Computed values

With r²SCAN ΔSCF on r²SCAN+rVV10 geometries, we obtain for a C atom (in C6H16N, which has no bond to the surface; bonded to 2 H, N and C; one of 3 alike) of reacted NEt3 (turned into C6H16N (with H from the slab, with no bond to the surface)) on hydroxylated (001) surface of anatase TiO₂ with 4.7 terminal OH groups per nm² (surface coverage 0.78 nm⁻²) (remark: not checked against measurements; the real surface's full reconstruction is left out; other products may be lower) a core-level C 1s binding-energy shift (relative to C bonded to 2 H, N and C in gaseous NEt3) of 1.23 eV, an initial-state part of the C 1s shift (relative to C bonded to 2 H, N and C in gaseous NEt3) of 2.19 eV and a final-state (screening) part of the C 1s shift (relative to C bonded to 2 H, N and C in gaseous NEt3) of -0.96 eV. With PBEsol, we obtain for BaF₂ (space group Fm-3m, no. 225) (cubic fluorite phase, [100] tensile loading, zero lateral and shear stresses) a tensile Cauchy stress σ at a strain of 15% of 11.2 GPa. With r²SCAN+rVV10, we obtain for cubic (zinc blende) Al₀.₇₅Sc₀.₂₅N with compensating V_cation and V_N at 2.08% and 2.08% of their respective sublattices (zero external stress, random alloy modelled by one Al₃₅Sc₁₂N₄₇ SQS) a mean qB(Al) of 2.48 e, a mean qB(Sc) of 1.87 e and a mean qB(N) of -2.32 e. With r²SCAN molecular dynamics, we obtain for the recoil ejection of H from the surface of SH + H on Ge(100)-(2×1), one each per dimer, SH same-side along the row (single recoil event of 4.562 eV, outermost H knocked outward at 0° to the surface normal, 1 H-S bond to the substrate, 1.28 nm² supercell at 0 K) a site-projected magnetic moment of the H (atomic spheres) at 1.86 fs of 0.00 Bohr magnetons, a site-projected magnetic moment of the H (atomic spheres) at 3.95 fs of 0.00 Bohr magnetons, a site-projected magnetic moment of the H (atomic spheres) at 6.58 fs of 0.22 Bohr magnetons, a site-projected magnetic moment of the H (atomic spheres) at 11.15 fs of 0.33 Bohr magnetons and a site-projected magnetic moment of the H (atomic spheres) at 18.01 fs of 0.37 Bohr magnetons. With DD-r²SCAN, we obtain for the Sc_Hf-Liᵢ associate in monoclinic HfO₂ (energetically preferred configuration in each charge state) (remark: the supercell may bias an open shell's anisotropy; not checked against measurements) a strain derivative of the defect formation energy, dE_f/dε, for biaxial tension in the (001) plane, q = +1, EF at the VBM of -28 meV/% and a formation energy change per unit tensile strain under [100] uniaxial stress, q = +1, EF at the valence band maximum of -7 meV/%. Calculations on an O atom (neighbours In at 2.15 Å (which has 6 O), In at 2.18 Å (4 O), In at 2.20 Å (5 O), In at 2.22 Å (6 O); 3.3 Å from the defect) at an O vacancy with one H 2.5 Å away (charge 0; as H on metal; the missing O was bonded to 3 In and 1 Zn; the metals nearest to the vacant site are In at 2.0 Å, In at 2.4 Å, In at 2.5 Å, In at 2.5 Å and Zn at 3.7 Å) in indium zinc oxide (amorphous, 5 In per 1 Zn) with r2SCAN (remark: not checked against measurements; a learned potential made the glass; it may ionize in a larger cell; this form is never the stable one in HSE06) yield an isotropic ¹⁷O hyperfine constant a_iso of -41.7 MHz, a smallest-magnitude principal value of the ¹⁷O hyperfine tensor of -33.5 MHz, a principal value of A(¹⁷O) with the second-largest magnitude of -33.6 MHz and a largest-magnitude ¹⁷O A-tensor principal component of -57.9 MHz. With r²SCAN on r²SCAN+rVV10 geometries, we obtain for an O atom (bonded to C and Al; accepting 2 H bonds from O) of intact adsorbed AlMe2(OiPr) on OH-covered 4H-SiC (0001) face (one OH per topmost silicon atom) (surface coverage 1.02 nm⁻²) (remark: an idealized termination) a Bader charge on O in the ground state of -1.35 e, a Bader charge on O in the core-hole state, including the charge of the hole of -0.79 e and an adsorbate's uptake of Bader electrons in response to core ionisation (overstates the charge transfer) of 0.14. Calculations on the etch step (*O)2SiF2 + CF2(g) → (*O)SiF2-CF2-*O (CF2 inserting into the Si-O back bond; once the site has reacted with 1 HF) on a-SiO₂ with a surface fluorine concentration of 4.1 at./nm² (before its 1.60 Å bond breaks, one Si at the site has bonded neighbors F at 1.56, 1.57 Å and O at 1.60, 1.60 Å, simulation cell area 1.45 nm²) with r²SCAN+rVV10 (remark: not checked against measurements; one patch of a glass that a learned potential made; one site of one small amorphous model; the surface is metastable, as it has a lower form) yield a ΔE_ads prior to reaction (< 0 when bound) of -0.28 eV and a relative energy of the product (separated reactants = 0) of -0.89 eV. Calculations on the 21 O atoms (those within 4 Å of the defect) at an O vacancy holding two H (charge 0; as two H on metals; the missing O was bonded to 2 Ga and 1 Zn; nearest metals Ga at 1.8 Å, Ga at 2.4 Å, Zn at 2.6 Å, Ga at 3.0 Å and Ga at 3.6 Å) in amorphous In-Ga-Zn oxide (In:Ga:Zn = 1:4:1) with r2SCAN (remark: not checked against measurements; a learned potential made the glass; includes a lasting rearrangement of the glass) yield a site-averaged initial-state O 1s CLBE shift relative to the same sites without the defect of 0.07 eV. With RPBE, we obtain for AlSb (space group F-43m, no. 216) (pure shear stress on the (111) plane in the [11-2] direction) a τ_true at shear strain γ = 1.4% of 0.34 GPa, a τ_true at shear strain γ = 3.5% of 0.80 GPa, a τ_true at shear strain γ = 7% of 1.51 GPa, a τ_true at shear strain γ = 10.5% of 2.13 GPa, a τ_true at shear strain γ = 14% of 2.66 GPa and a τ_true at shear strain γ = 17.5% of 3.10 GPa. Calculations on CHC(O)CCHC* on Ir(100) with rev-vdW-DF2 (remark: this method missed its lab check) yield a formation energy referenced to gas-phase CH₄, H₂O and H₂ of 5.00 eV. With r2SCAN, we obtain for an O atom (bonded to 1 In and 3 Zn; 2.81 Å from the defect) at an O vacancy with one H 3.9 Å away (charge -1; as H on metal; the missing O was bonded to 1 In and 3 Zn; the metals nearest to the vacant site are Zn at 1.5 Å, Zn at 1.7 Å, Zn at 1.8 Å, Zn at 2.6 Å and Zn at 2.9 Å) in indium zinc oxide (amorphous, 1 In per 3 Zn) (remark: such values missed their lab check; a learned potential made the glass; metals trap two of the electrons, and in HSE06 such forms are almost never as stable as charge +1) an oxygen-17 quadrupolar coupling C_Q of -1.41 MHz and an asymmetry ηQ of the quadrupole coupling tensor of 0.67. With r²SCAN+rVV10, we obtain for the etch step *Ga + *NH + HF(g) + H2O(g) → *Ga-F + *NH-H + H2O(g) (HF splitting its H-F bond over Ga and NH, with H2O as the proton's relay) on GaN(10-10) surface passivated with one fluorine atom on every top-layer gallium and one hydrogen atom on every top-layer nitrogen (A_cell = 0.99 nm²) (remark: the saddle covers only a later part of the step) a Ga-F distance at the transition state (a bond that the reaction forms) of 1.94 Å, a O-H distance at the transition state (a bond that the reaction forms) of 0.97 Å, a N-H distance at the transition state (a bond that the reaction forms) of 1.22 Å, a fluorine–hydrogen separation in the transition state for the bond that breaks of 2.36 Å, an oxygen–hydrogen separation in the transition state for the bond that breaks of 1.34 Å and a transition-state imaginary frequency ν‡ (lower limit) of 560 cm^-1. Calculations on Rh on C's site in C (space group Fd-3m) (charge +1) with r²SCAN + T-matrix (remark: not checked against measurements) yield a frequency of the lowest phonon-scattering resonance, sharp or broad, determined from scattering phase shifts of 6.2 THz. Calculations on Ti(N(CH3)2)2Cl2 adsorbed on Al-terminated Al3Ti(110) precovered with 17.1 H per nm² (slab cell with a surface area of 1.4 nm²) with RPBE//rev-vdW-DF2 (remark: the same calculation in rev-vdW-DF2 missed its lab check on clean surfaces; the layer rearranges into a higher form than its reference, and a lower one may exist; the search may have missed a lower arrangement of the layer) yield a binding energy to the surface (negative if bound) of 0.51 eV and an E_ads − E_ads(clean surface), positive if weaker of 0.67 eV. Calculations on a shorted capacitor of polar (Pca21) Hf0.5Zr0.5O2 (111) between Ru(0001) electrodes (6 cation planes thick, ordered alloy, hcp Ru strained to fit the film, abrupt single-domain model, polarization counted from cubic fluorite, with Hf in place of all the outermost cations at its top interface, polarized away from the top interface) with TASK on r²SCAN+rVV10 geometries (remark: not checked against measurements) yield an Ez in the film (+z along the out-of-plane polarization) of 2.0 MV/cm. Calculations on the gas-phase dissociative electron attachment e⁻ + NbF5(NHMe2) → NbF5⁻ + HNMe2 with r²SCAN-D4//ωB97X-D3(BJ) (remark: not checked against measurements) yield a 0 K thermochemical limit for the reaction of -0.19 eV. With r²SCAN+rVV10, we obtain for vacancy-compensated Zn-doped ZrO₂ (monoclinic, P21/c) with 3.12% Zn on cation sites and 1.56% vacancies on O sites (coherent with the (001) plane of the polar phase at +2% biaxial strain, in its own most stable orientation, one SQS supercell (Zr₃₁ZnO₆₃)) a volume per cation of 35.19 Å³ and a mean in-plane stress (tensile positive) of 0.1 GPa. Calculations on interstitial H in amorphous In-Mg-O with an In/Mg atomic ratio of 5/1 (independent structural model 5 with 145 atoms) with HISS + transition-state theory with r²SCAN prefactors (remark: a learned potential made the glass; the activation energy is too high, to judge by measurements on In-Ga-Zn oxides) yield an Ea(D) of the defect (q = +1, 100–400 °C) of 1.06 eV and a common logarithm of the pre-exponential diffusion constant D₀ in cm² s⁻¹, charge state +1, 100 to 400 °C of -2.4. With r2SCAN, we obtain for an O atom (bonded to 1 In, 1 Ga and 2 Zn at 1.88 to 2.27 Å) in amorphous In-Ga-Zn oxide (In:Ga:Zn = 1:3:2) (defect-free, quenched sample 6) (remark: such values missed their lab check; a learned potential made the glass) an oxygen-17 quadrupolar coupling C_Q of 3.11 MHz and an asymmetry ηQ of the quadrupole coupling tensor of 0.22. With r²SCAN+rVV10, we obtain for a surface N atom (bonded to 2 Si, and to O of the adsorbate; 0.3 Å above the adsorbate-free surface's top heavy atom) beside reacted O3 (split into OH (with H from the slab, on Si), O (on Si) and O (on N)) on β-Si3N4(0001) with 6.0 Si-H and 6.0 NH per nm² (surface coverage 0.67 nm⁻²) (remark: other products may be lower) a shortest N–Si bond of 1.80 Å, a d_max(N–Si) of 1.81 Å and a N–O(ads) bond length of 1.27 Å. With rev-vdW-DF2//r²SCAN+rVV10, we obtain for the reaction SiH3(NiPr2) → SiH3* + NiPr2* (dissociative adsorption) on O-precovered Mo(110) (0.5 ML, 3-fold hollows, 2×1 overlayer) (in-plane supercell area 1.12 nm²) (remark: not checked against measurements) an adsorption energy of the reactant before it reacts (negative values mean binding) of -0.54 eV, a product energy referenced to the separated reactants of -0.08 eV and a reaction energy for the lowest-energy site found, from separated reactants to product of -1.16 eV. With RPBE//rev-vdW-DF2, we obtain for the dissociation of adsorbed Hf(NH₃)I₂ into adsorbed Hf(NH₃)I and I on the Hf/N-terminated HfN(100) surface (remark: this method puts whole depositions too far uphill) a ΔE_rxn (species adsorbed separately) of 0.21 eV. With r2SCAN, we obtain for an extra C atom in amorphous Al60Ti40 (in one cell, at the highest saddle of the easiest endless path, with nearby atoms Ti 1.97, Ti 1.97, Ti 2.00, Al 2.07 Å away) (remark: a learned potential made the glass) an approximate partial molar volume of carbon (per atom) of 7.8 Å³, a change in the cell's magnetic moment on adding C of -2.25 Bohr magnetons and a max. displacement u_max of the host atoms (reached by Ti) of 0.35 Å.